Simulation summary

Task: estimate the r2SCAN+rVV10 with HSE06 band edges result for the cubic CdS(110)/ferroelectric orthorhombic HfO2(110) heterojunction.
Answer: VBO (CdS relative to HfO2) 1.37 eV and CBO (CdS relative to HfO2) -2.56 eV

Task: estimate the r2SCAN+rVV10 with HSE06 band edges result for the Ag2MoO4(110)/HfS3(001) heterojunction.
Answer: VBO (Ag2MoO4 relative to HfS3) 0.40 eV and CBO (Ag2MoO4 relative to HfS3) 1.96 eV

Task: estimate the HSE result for the AlInAs2(112) [zincblende (110)]/CuInSe2(110) heterojunction, lattice match 2 (remark: not checked against measurements).
Answer: VBO (AlInAs2 relative to CuInSe2) 0.10 eV and CBO (AlInAs2 relative to CuInSe2) 0.77 eV

Task: estimate the r2SCAN+rVV10 with HSE06 band edges result for C2/m Lu2Si2O7(110) on F-43m ZnS(110).
Answer: VBO (Lu2Si2O7 relative to ZnS) -2.19 eV and CBO (Lu2Si2O7 relative to ZnS) 1.14 eV

Task: estimate the r2SCAN+rVV10 with HSE06 band edges result for R-3 Y6WO12(10-11) on I-42d SiO2(101).
Answer: VBO (Y6WO12 relative to SiO2) 2.21 eV and CBO (Y6WO12 relative to SiO2) -1.20 eV

Q: What does r2SCAN+rVV10 with dielectric-dependent hybrid r2SCAN band edges give for the GaP(100)/ZnSiAs2(100) heterojunction, lattice match 2 (remark: not checked against measurements)?
A: The VBO (GaP relative to ZnSiAs2) is -0.39 eV and the CBO (GaP relative to ZnSiAs2) is 0.15 eV.

Task: estimate the r2SCAN+rVV10 with HSE06 band edges result for the SrBi2Ta2O9(100)/Sb2S3(100) heterojunction.
Answer: VBO (SrBi2Ta2O9 relative to Sb2S3) -1.66 eV and CBO (SrBi2Ta2O9 relative to Sb2S3) 0.29 eV

Task: estimate the r2SCAN+rVV10 with HSE06 band edges result for the AlSb(110)/XeF2(101) heterojunction.
Answer: VBO (AlSb relative to XeF2) 2.18 eV and CBO (AlSb relative to XeF2) -0.14 eV